Computed values

Task: estimate the r²SCAN result for migration of the magnesium interstitial in niobium silicide NbSi2 [#180].
Answer: Bader charge of Mg (at the transition state) 1.54 e, magnetic moment of Mg (at the transition state) 0 μB, relaxation volume (at the transition state) 21.5 Å³, shortest Mg-Si distance (at the transition state) 2.36 Å and shortest Mg-Nb distance (at the transition state) 2.58 Å

Task: estimate the r²SCAN result for solute Si atoms in tantalum nitride TaN [#189] (chemical potentials bounded by the elemental phases or spontaneous vacancy formation, competing compounds not considered) (remark: not checked against measurements; may not be converged with the cell's size; this route is in doubt).
Answer: equilibrium activation energy of diffusion as an interstitial, from its most stable site (Ta-rich) 7.15 eV and equilibrium activation energy of diffusion as an interstitial, from its most stable site (N-rich) 9.85 eV

Task: estimate the RPBE//rev-vdW-DF2 result for NH2NH adsorbed on Mo(110) precovered with 2.3 (EtCp) per nm² (1.75 nm² cell) (remark: the same calculation in rev-vdW-DF2 missed its lab check on clean surfaces; the clean surface's cell may differ in width).
Answer: change in adsorption energy from the clean surface (positive if weaker) 1.23 eV

Q: What does r2SCAN molecular dynamics give for one impact of a neutral 50 eV Ar atom on α-quartz SiO2(0001) (9.7 geminal silanols per nm²) with 9.7 OH per nm² replaced by F (vertical incidence, aimed 0.1 Å from the highest Si, line passing 0.91 Å from an F at z = +1.3 Å and 0.10 Å from an Si at z = 0 (z up from the top), slab 0 K, at the projectile's peak force) (remark: one trajectory, not a mean)?
A: The force on the projectile is 41.3 eV/Å, the distance from the projectile to the nearest Si atom is 1.55 Å, the depth of the projectile (below the host's highest atom, negative above it) is -1.31 Å and the kinetic energy of the projectile is 12.33 eV.